| Compound | Symmetry | System | Functional | Remark | Result |
|---|---|---|---|---|---|
| ZnIn₃PSe₄ | No. 1 | - | HSE06 | - | mass density 5.077 g/cm³; ⟨dNN⟩ 2.497 Å; a-axis length 5.843 Å; cell length b 7.113 Å; lattice parameter c 7.151 Å; avg. distance from Se to its 3 NNs 2.585 Å |
| intermetallic HfRu₂Ga | No. 71 | - | optB88-vdW | - | average DOS within approximately ±0.4 eV of the Fermi level 0.861 states/eV per atom |
| Mg2LaAgF8 | I4/mmm | - | HSE06 | - | calculated band gap 4.92 eV |
| Cs₂Ga₂SeTe₃ | No. 5 | - | SevenNet-l3i5 (machine-learned potential) | - | compression modulus 16 GPa |
| intermetallic Y₃Ru₂In | No. 123 | - | GAM | - | average DOS within approximately ±0.2 eV of the Fermi level 0.547 states/eV per atom |
| zirconium platinum antimonide ZrPt₅Sb | No. 123 | - | LDA+SOC | - | calculated band gap 0.00 eV |
| half-Heusler LiAlSi | - | - | PET-OMAD-S (machine-learned potential) | - | isotropic shear modulus μ (Hill approximation) 50.71 GPa; Young's modulus (Voigt–Reuss–Hill average) 121.4 GPa; single-crystal elastic constant C11 126.1 GPa; single-crystal elastic constant C12 37.24 GPa; single-crystal elastic constant C44 55.37 GPa; Poisson's ratio (Voigt–Reuss–Hill average) 0.197 |
| ZnAl2SnO6 | P-3m1 | - | rev-vdW-DF2 | - | E_f -2.30 eV/atom |
| intermetallic YZnGa₅ | No. 123 | - | HISS | - | compression modulus 68 GPa |
| MgHgS2 | Cm | - | r2SCAN | doubtful | orientationally averaged effective hole mass (harmonic average) 1.184 m_e |
| MgIrCuGa | F-43m | - | PBEsol | - | single-crystal elastic constant C44 86.22 GPa; Poisson's ratio (Voigt–Reuss–Hill average) 0.403 |
| BaNbBiO6 | P312 | - | PBEsol | - | E_f -2.13 eV/atom |
| titanium tungsten carbide TiWC | No. 157 | - | LDA | - | calculated band gap 0.00 eV |
| ZrTaGa4Al6 | I-42m | - | vdW-DF-cx | - | average DOS within approximately ±0.4 eV of the Fermi level 0.404 states/eV per atom |
| InGaSbAs | No. 9 | - | PET-MAD-S 1.6 (machine-learned potential) | - | Γ-point frequency of the computational cell's topmost phonon branch 240.3 cm^-1; ΔH_mix relative to InGaAs₂ (I4̄2d) and InGaSb₂ (I4̄2d) 14.75 meV per atom |
| CsGeF3 | R3c | - | LDA | doubtful: it includes the strain energy of another functional's geometry | E_f -2.63 eV/atom |
| Nb2Ga5Pd | C222 | - | r²SCAN+SOC | - | E_f -0.35 eV/atom |
| cesium rubidium indium fluoride Cs₂RbInF₆ | No. 225 | - | DD-RSH-CAM | - | calculated band gap 11.50 eV |
| intermetallic TaIrTiAl | No. 216 | - | HSE06 | not the ground state | frequency of the lowest Γ-point optical mode (negative values denote imaginary frequencies) 148.8 cm^-1 |
| Ba3PtO4 | I4/mmm | +1% biaxial strain in the (001) plane, other dimensions held | LDA | - | strain energy 3.964 meV per atom; average in-plane stress (σxx + σyy)/2 (tensile > 0) 3.563 GPa |
| intermetallic ZrZnIn | No. 194 | - | HISS | - | atomic volume 19.4 Å³ per atom |
| zirconium aluminum boride Zr₄Al₇B | No. 187 | - | PET-OMAD-S (machine-learned potential) | - | θD from the mean sound velocity 455.3 K |
| cobalt germanide Co₄Ge | No. 87 | - | HSE06 | - | magnetization M 1.41 μB/atom |
| RbNaZnO2 | C2/c | - | PBEsol | - | E_f -1.37 eV/atom |